First-principles data

Pd4Te (P-421c, No. 114) was studied in PBEsol, where its formation energy equals -0.18 eV per atom. Within LAK, Au2Ga2Se3Te (C2) (remark: doubtful: it includes the strain energy of another functional's geometry) is found to have a formation energy of -0.39 eV per atom. SrB2ZrS3O3 (P1) was studied in r²SCAN, where its formation energy equals -2.19 eV per atom. Within MACE-MPA-0 (machine-learned potential), Hf3VC2N2 (P4mm, No. 99) is found to have a formation energy of -1.20 eV per atom. Within MS0, MnRhPtAl (F-43m, No. 216) is found to have a formation energy of -0.90 eV per atom. Sn7Ge6Pb3 (Pm) was studied in optB88-vdW (remark: doubtful: it includes the strain energy of another functional's geometry), where its formation energy equals 0.11 eV per atom. Ga2GeTe4 (C2/m) was studied in HSE06, where its formation energy equals -0.19 eV per atom. Within r2SCAN+rVV10, RuAl2 (Fddd) (remark: doubtful: it includes the strain energy of another functional's geometry) is found to have a formation energy of -0.77 eV per atom. Within LDA, InGa3As3Sb (P3m1, No. 156) is found to have a formation energy of -0.21 eV per atom. ordered Mg1.75Zn0.25Si (P-43m, No. 215) was studied in SevenNet-0 (machine-learned potential), where its formation energy equals -0.09 eV per atom. Within r2SCAN+D3(BJ), CsPbBiF6 (P312, No. 149) (remark: doubtful: it includes the strain energy of another functional's geometry) is found to have a formation energy of -2.58 eV per atom. Zr6CdAg (Pm-3) was studied in PBEsol, where its formation energy equals -0.10 eV per atom. ZrSnS2Se2 (P-3m1) was studied in BEEF-vdW, where its formation energy equals -0.89 eV per atom. Sr2ThAg2S5 (C2/m, No. 12) was studied in MACE-MPA-0 (machine-learned potential), where its formation energy equals -1.48 eV per atom. Within r²SCAN, NbTaW (Imma) is found to have a formation energy of 0.05 eV per atom. Zr2VMn (R-3m, No. 166) was studied in PBEsol, where its formation energy equals 0.09 eV per atom. Within r²SCAN, Li3AgGe2O6 (P21, No. 4) is found to have a formation energy of -1.75 eV per atom. NaLaIn2Cl6 (R3, No. 146) was studied in PET-MAD-S 1.6 (machine-learned potential), where its formation energy equals -1.88 eV per atom. Within PET-OMat-S (machine-learned potential), Cs2HgSnS4 (C2, No. 5) is found to have a formation energy of -0.75 eV per atom. NiAuAg2 (R3m) was studied in r²SCAN, where its formation energy equals 0.14 eV per atom. Within HSE06, EuAg2Si2 (I4/mmm, No. 139) is found to have a formation energy of -0.31 eV per atom. Within PBEsol, MgCdZn2S4 (P3m1, No. 156) is found to have a formation energy of -0.91 eV per atom. Within vdW-DF2, Co3In2Ge (Cmmm, No. 65) is found to have a formation energy of 0.26 eV per atom. Within PET-MAD-S 1.6 (machine-learned potential), WNb2C3 (Cm) is found to have a formation energy of -0.33 eV per atom.